Calculated properties

At the optPBE-vdW level, BaCuGe3 in I4mm shows an electronic DOS in a window of about ±0.2 eV centered on the Fermi energy of 0.261 states/eV per atom.
According to PBEsol, LiFeF6 in R-3 (+1.8% shear strain between [0001] and [11-20]) has a total magnetic moment per atom of 0.38 μ_B/atom.
According to HSE06, Sc3Hf2ZrP6 in C2/m has an electronic DOS in a window of about ±0.4 eV centered on the Fermi energy of 0.295 states/eV per atom and an excess enthalpy over a mechanical mixture of R-3m ScHfP2 and R-3m ScZrP2 of -0.50 meV/atom.
At the r2SCAN+D3(BJ) level, ordered In0.2Ga0.8Sb in Imm2 (remark: doubtful: it includes the strain energy of another functional's geometry) shows a ΔEf of -0.20 eV per atom.
At the SG4 level, ZrPtS3Te in P3m1 (remark: doubtful: it includes the strain energy of another functional's geometry) shows a ΔEf of -0.89 eV per atom.
At the r2SCAN+D3(BJ) level, WRe2S2Se4 in Cm shows a wavenumber of the lowest-lying optical phonon at the Brillouin zone centre (negative if imaginary) of 80.31 cm^-1.
At the optB88-vdW level, SnMg3O4 in P-4m2 (remark: without LO-TO splitting) shows an ω_max(Γ) of 588 cm^-1.
According to AM05, HgSnSe in Cmme has an electronic DOS in a window of about ±0.2 eV centered on the Fermi energy of 0.129 states/eV per atom.
According to r2SCAN, RbKPtC2 in P3m1 has a ΔEf of -0.21 eV per atom.
At the PBEsol level, ordered ZnS0.6Te0.4 in C2 (+1.5% uniaxial strain along [010]) (remark: without LO-TO splitting) shows an ω_max(Γ) of 311 cm^-1.
According to HSE06, Ru2Ni in I4/mmm has a cell volume per atom of 12.4 Å³/atom.
At the LDA level, YScP in I4/mmm shows a calculated VBM–CBM gap of 0.00 eV.
According to rSCAN, PbSr3S4 in P4/mmm has a cell volume per atom of 27.3 Å³/atom.
At the PBEsol+DMFT level, LaNi2PC in Cmcm shows a largest lasting magnetic moment of any d shell in the paramagnetic regime of 0.081 μB, a maximum instantaneous local moment of a d shell of 1.065 μB and a mass enhancement m*/m of 1.218.
At the PBEsol on HSE06 bands+SOC level, MgZn2O3 in P3m1 (+4.5% biaxial strain in the (0001) plane) shows a directionally averaged electron mobility at 300 K of 274.6 cm²/(V s), a mean μe in the strained plane at 300 K of 289.4 cm²/(V s) and an electron mobility perpendicular to the strained plane at 300 K of 244.9 cm²/(V s).
At the r2SCAN level, Cs2ThSnS4 in P2/m (remark: doubtful) shows a directionally averaged hole effective mass (harmonic mean) of 0.497 m0.